DFT results

Task: estimate the r²SCAN result for Ni3InGa2 (No. 191).
Answer: volume per atom 14.8 Å3/atom

Task: estimate the r²SCAN result for YScIn6 (P4/mmm).
Answer: E_f -0.46 eV/atom

Task: estimate the r²SCAN result for K2ZnSb(SH)S3 (P-1).
Answer: electron mass 13° off the a-axis 0.48 m0, electron effective mass at 18° from [011] 1.4 m0 and electron effective mass at 8° from [01−1] 2.6 m0

Q: What does r²SCAN give for PdIn6Ge2 (No. 189)?
A: The palladium 4d density of states at the Fermi energy per eV per palladium atom is 0.19, the indium 5s density of states at the Fermi energy per eV per indium atom is 0.17, the indium 5p density of states at the Fermi energy per eV per indium atom is 0.23, the germanium 4s density of states at the Fermi energy per eV per germanium atom is 0.095 and the germanium 4p density of states at the Fermi energy per eV per germanium atom is 0.43.

Q: What does HSE06 give for PdPt3Si2 (Pmc21)?
A: The calculated Eg is 0.00 eV.

Task: estimate the r²SCAN result for CoNiPt2 (Pmmm).
Answer: μ0M 0.82 T and spin polarization at EF -64 %

Task: estimate the r²SCAN result for MnNi4Pt5 (No. 47).
Answer: μ0M 0.059 T and spin polarization at EF -62 %

Q: What does r²SCAN give for Zr3CBi (No. 63)?
A: The absorption cross section per unit volume of a small sphere in water from 400 to 700 nm is 15 μm²/μm³ and the absorption cross section per unit volume of a small sphere in water from 700 to 1350 nm is 5.9 μm²/μm³.

Q: What does r²SCAN give for V6CrNi (Cmmm)?
A: The real part ε1 of the complex permittivity for 633 nm light is -6.3 and the imaginary permittivity ε″ at 633 nm is 29.

Q: What does r²SCAN give for Mg2Ag3Al (Cmcm)?
A: The interband imaginary permittivity ε″ at 0.5 eV is 49, the interband imaginary permittivity ε″ at 0.75 eV is 26, the interband imaginary permittivity ε″ at 1 eV is 17, the interband imaginary permittivity ε″ at 1.25 eV is 14, the interband imaginary permittivity ε″ at 1.5 eV is 14 and the interband imaginary permittivity ε″ at 2 eV is 25.

Task: estimate the r²SCAN result for RbCoZrS3 (No. 11).
Answer: calculated minimum vertical gap between the valence and conduction bands 0.63 eV

Q: What does r²SCAN give for Sc3PdAl2 (No. 123)?
A: The elastic tensor component C11 is 126 GPa, the elastic tensor component C12 is 79.2 GPa, the elastic tensor component C13 is 75.6 GPa, the elastic tensor component C33 is 115 GPa, the elastic tensor component C44 is 66.2 GPa and the elastic tensor component C66 is 78.0 GPa.

Task: estimate the r²SCAN result for Sr2Ge (P63/mmc).
Answer: CIE 1976 lightness 75, redness (a*) -1, CIELAB b* -3 and C*ab 3

Q: What does r²SCAN give for Rh2PtSn4 (No. 12)?
A: The rhodium 4d density of states at the Fermi energy per eV per rhodium atom is 0.33, the platinum 5d density of states at the Fermi energy per eV per platinum atom is 0.19, the tin 5s density of states at the Fermi energy per eV per tin atom is 0.049 and the tin 5p density of states at the Fermi energy per eV per tin atom is 0.28.

Q: What does r²SCAN give for Mn3NiPd12 (No. 123)?
A: The density of states at the Fermi level is 0.87 per eV per atom.

Task: estimate the r2SCAN+rVV10 result for C14H12Co3N2O12 (No. 2).
Answer: volume per atom 9.1 Å3/atom